Calculated properties

crystal, symmetry, system, method, result
K2PbSeTe, P21/m, "(010) surface, 6.8 Å film", PBEsol, ionization energy 3.94 eV
beta-PtO2, -, "(100)-oriented surface, 8.9 Å film", HISS, electron affinity 6.98 eV